{"compound": "rhombohedral Bi2Se3", "space_group": "R-3m", "method": "r2SCAN+D3(BJ)", "conduction-band effective mass [m_e]": 0.15, "measured": "electron mass 0.16 m_e (density-of-states, from transport, extrapolated to band edge)"}
{"compound": "NiAs-type CuSn", "system": "(101̄0)-oriented surface, 10.6 Å thick film", "method": "PET-OMAD-S (machine-learned potential)", "γ_surf [J m-2]": 0.9}